Simulation summary

Q: What does HSE06 give for a pair made of an aluminum-on-silicon substitution and interstitial hydrogen in sinoite (Si2N2O) (most stable geometry for each charge state) (remark: the pair may not be bound; it may have changed its form; not checked against measurements)?
A: The transition level above the valence band top at +2% biaxial strain in the (001) plane (0/-2) is 4.664 eV.

Q: What does HSE06 give for a pair made of a fluorine-on-oxygen substitution and a magnesium-on-silicon substitution in α-quartz SiO2 (most stable geometry for each charge state) (remark: the supercell may bias an open shell's anisotropy; its two charges lie on unlike sites or axes; it may have changed its form; not checked against measurements)?
A: The transition level above the valence band top at +2% biaxial strain in the (001) plane (0/-1) is 1.928 eV.

Q: What does HSE06 give for a pair made of an aluminum-on-hafnium substitution and an yttrium-on-hafnium substitution in ferroelectric orthorhombic HfO2 (most stable geometry for each charge state) (remark: its two charges lie on unlike sites or axes; it may have changed its form; not checked against measurements)?
A: The transition level above the valence band top at +2% biaxial strain in the (001) plane (0/-2) is 1.498 eV.